Simulation summary

CuCdGa4Bi4 [C222], at 4.5 GPa / BLYP / average DOS within approximately ±0.2 eV of the Fermi level: 0.433 states/eV per atom
tungsten diselenide (WSe$_{2}$), nanosheet, +1% in-plane biaxial strain / DFT (PBEsol) / IP: 5.19 eV
Sn3GeO8 [C2/m], +1.5% biaxial strain in the (010) plane / DFT (PBEsol) / conduction-band effective mass: 0.18 m0
PbGeSi$_{6}$ [P3m1, No. 156] / DFT (PBEsol) / average DOS within approximately ±0.2 eV of the Fermi level: 0.161 states/eV per atom
NiHgLiF$_{6}$ [P$\bar{3}$1c, No. 163] / PBE+U / magnetic moment per atom: 0.00 μ_B/atom
NiAs-type MoN [P63/mmc], +1.6% biaxial strain in the (11-20) plane, other dimensions held / DFT (PBEsol) / average nearest-neighbor distance: 2.183 Å / shortest N–neighbor distance in the first coordination shell: 2.183 Å / maximum first-shell bond length around nitrogen: 2.187 Å
Ta$_{4}$CN$_{3}$ [Cmmm, No. 65] / DFT (PBEsol) / volume per atom: 10.6 A^3/atom
rocksalt zinc sulfide [Fm$\bar{3}$m, No. 225] / DFT (PBEsol) (remark: doubtful) / average DOS within approximately ±0.2 eV of the Fermi level: 0.134 states/eV per atom
Al$_{2}$In$_{4}$As$_{3}$Sb$_{3}$ [P3m1, No. 156] / PET-OMat-S (machine-learned potential) / lowest q = 0 optical phonon frequency ν$_{opt}$ (minus sign if imaginary): 24.90 1/cm
selenium diiodide (SeI$_{2}$) [P4$_{2}$/mnm, No. 136] / rev-vdW-DF2 / conduction-band effective mass: 0.42 m0
CTi$_{2}$O$_{6}$ [C222, No. 21] / DFT (PBE) / lowest q = 0 optical phonon frequency ν$_{opt}$ (minus sign if imaginary): -71.22 1/cm / mean electronic dielectric constant ε$_{∞}$: 3.764
Sn$_{3}$HfS$_{7}$Se [P3m1, No. 156] / SevenNet-0+D3(BJ) (machine-learned potential) / volume per atom: 22.4 A^3/atom